Computed values

Q: What does r2SCAN+rVV10 give for InBa2N [No. 63]?
A: The electric field gradient (EFG) V_zz at indium nuclei is 10.9 ×10²¹ V/m², the EFG asymmetry parameter η at the In site is 0.40, the In NQCC (absolute value) is 204 MHz, the highest zero-field quadrupole resonance frequency of the In nuclei is 33.5 MHz, the electric field gradient (EFG) V_zz at nitrogen nuclei is 0.44 ×10²¹ V/m² and the EFG asymmetry parameter η at the N site is 0.87.

Task: estimate the r2SCAN result for TlAgZrF6 [P312].
Answer: electric field gradient (EFG) V_zz at thallium nuclei 1.21 ×10²¹ V/m², EFG asymmetry parameter η at the Tl site 0.02, electric field gradient (EFG) V_zz at silver nuclei 3.60 ×10²¹ V/m², EFG asymmetry parameter η at the Ag site 0.01, electric field gradient (EFG) V_zz at zirconium nuclei 2.53 ×10²¹ V/m² and EFG asymmetry parameter η at the Zr site 0.00

Q: What does r2SCAN+rVV10 give for Al2Ag2Te3S [No. 5]?
A: The electric field gradient (EFG) V_zz at silver nuclei is 3.95 ×10²¹ V/m², the EFG asymmetry parameter η at the Ag site is 0.57, the electric field gradient (EFG) V_zz at aluminum nuclei is -0.43 ×10²¹ V/m², the EFG asymmetry parameter η at the Al site is 0.25, the Al NQCC (absolute value) is 1.51 MHz and the highest zero-field quadrupole resonance frequency of the Al nuclei is 0.447 MHz.

Task: estimate the r2SCAN+rVV10 result for RhMgF6 [No. 12].
Answer: electric field gradient (EFG) V_zz at magnesium nuclei -1.37 ×10²¹ V/m², EFG asymmetry parameter η at the Mg site 0.48, Mg NQCC (absolute value) 6.59 MHz, highest zero-field quadrupole resonance frequency of the Mg nuclei 1.90 MHz, electric field gradient (EFG) V_zz at rhodium nuclei -23.9 ×10²¹ V/m² and EFG asymmetry parameter η at the Rh site 0.03

Task: estimate the r2SCAN+U result for CuZnF4 [Cmmm].
Answer: electric field gradient (EFG) V_zz at copper nuclei 29.2 ×10²¹ V/m², EFG asymmetry parameter η at the Cu site 0.19, Cu NQCC (absolute value) 155 MHz, highest zero-field quadrupole resonance frequency of the Cu nuclei 78.1 MHz, electric field gradient (EFG) V_zz at zinc nuclei -4.77 ×10²¹ V/m² and EFG asymmetry parameter η at the Zn site 0.70

Task: estimate the r2SCAN result for Al2AuBa2 [No. 15].
Answer: electric field gradient (EFG) V_zz at barium nuclei 12.7 ×10²¹ V/m², EFG asymmetry parameter η at the Ba site 0.74, Ba NQCC (absolute value) 72.6 MHz, highest zero-field quadrupole resonance frequency of the Ba nuclei 39.5 MHz, electric field gradient (EFG) V_zz at aluminum nuclei 1.91 ×10²¹ V/m² and EFG asymmetry parameter η at the Al site 0.53

Task: estimate the r2SCAN result for PdAsO4 [No. 15].
Answer: electric field gradient (EFG) V_zz at arsenic nuclei -5.36 ×10²¹ V/m², EFG asymmetry parameter η at the As site 0.74, As NQCC (absolute value) 40.3 MHz and highest zero-field quadrupole resonance frequency of the As nuclei 21.9 MHz

Q: What does r2SCAN give for NiRh2Zn3 [P-3m1]?
A: The electric field gradient (EFG) V_zz at nickel nuclei is 0.21 ×10²¹ V/m², the EFG asymmetry parameter η at the Ni site is 0.00, the Ni NQCC (absolute value) is 0.803 MHz and the highest zero-field quadrupole resonance frequency of the Ni nuclei is 0.402 MHz.

Task: estimate the r2SCAN result for SnIr4SrP2 [No. 123].
Answer: electric field gradient (EFG) V_zz at phosphorus nuclei -0.65 ×10²¹ V/m² and EFG asymmetry parameter η at the P site 0.00

Q: What does r2SCAN+U give for Co2SrRaO6 [No. 38]?
A: The electric field gradient (EFG) V_zz at cobalt nuclei is -12.7 ×10²¹ V/m², the EFG asymmetry parameter η at the Co site is 0.91, the Co NQCC (absolute value) is 129 MHz and the highest zero-field quadrupole resonance frequency of the Co nuclei is 25.3 MHz.

Q: What does r2SCAN give for Ru5WSc4 [No. 123]?
A: The electric field gradient (EFG) V_zz at tungsten nuclei is -0.01 ×10²¹ V/m².

Task: estimate the r2SCAN result for LiNb7O12 [P21/c].
Answer: electric field gradient (EFG) V_zz at lithium nuclei 0.22 ×10²¹ V/m², EFG asymmetry parameter η at the Li site 0.13, Li NQCC (absolute value) 0.215 MHz and highest zero-field quadrupole resonance frequency of the Li nuclei 0.108 MHz